Computed values

Q: What does DFT (r2SCAN) give for a (11-20) slab of Zr2VC in P6_3/mmc (6.4 Å film) (remark: doubtful)?
A: The work function Φ is 3.17 eV.

Q: What does DFT (r2SCAN) give for a neutral C interstitial in Mn6N in C2/m (28-atom cell)?
A: The maximum change in position of a host atom is 0.138 angstrom.